First-principles data

| Compound | Space group | Theory | Result |
|---|---|---|---|
| CaLaAsTe | R3m, rhombohedral | r2SCAN + SOC | r2SCAN gap with SOC 0.90 eV |
| Sc$_{3}$NiPd$_{2}$Ga$_{3}$ | P$\bar{6}$2m, hexagonal | r²SCAN | average Bader charge of Sc 1.59 e; average Bader charge of Ni -0.86 e; average Bader charge of Pd -1.51 e; average Bader charge of Ga -0.30 e |
| BaGa4Al3 | P4/mmm | r²SCAN | ρλ product along the least favorable axis 59.5 ×10⁻¹⁶ Ω m² |
| Eu$_{6}$IO$_{12}$ | R$\bar{3}$, rhombohedral | r²SCAN | principal component of the electric field gradient at the iodine site 0.77 ×10²¹ V/m²; EFG asymmetry parameter η at the I site 0.00; I NQCC (absolute value) 12.8 MHz; highest zero-field quadrupole resonance frequency of the I nuclei 3.83 MHz |
| Ba$_{3}$Au$_{2}$Al$_{4}$ | C2/m, monoclinic | r²SCAN | ħω_p (intraband, unscreened) 2.76 eV; unscreened plasma energy (minimum over polarisation directions) 1.82 eV; lowest plasmon energy 9.30 eV; −ε′/ε″ (633 nm) 0.22; solar-weighted absorptance of an optically thick sample 45 %; visible transmittance T$_{vis}$ at a film thickness of 10 nm 37 % |
| C$_{2}$H$_{3}$KN$_{8}$O$_{2}$ | P$\bar{1}$, triclinic | r2SCAN+rVV10 | pressure derivative of the band gap -9.9 meV/GPa; calculated volume deformation potential of the band gap a$_{V}$ 0.22 eV; calculated a$_{V}$ (lowest direct gap) 0.22 eV; K 21.8 GPa |
| C36H24N6O8S4Zn2 | P-1 | r2SCAN+rVV10 shifted to the HSE06 gap | refractive index at 589 nm in a direction 49° from the b axis 1.75; index of refraction at 589 nm along a principal axis tilted 44° from a 1.87; n (λ = 589 nm, E at 8° to c) 2.00 |
| ZrCuIn | F$\bar{4}$3m, cubic | r²SCAN | orbital-resolved DOS at E$_{F}$ for Zr 4d (eV⁻¹ per Zr atom) 0.087; orbital-resolved DOS at E$_{F}$ for Cu 3d (eV⁻¹ per Cu atom) 0.004; orbital-resolved DOS at E$_{F}$ for In 5s (eV⁻¹ per In atom) 0.00; orbital-resolved DOS at E$_{F}$ for In 5p (eV⁻¹ per In atom) 0.016 |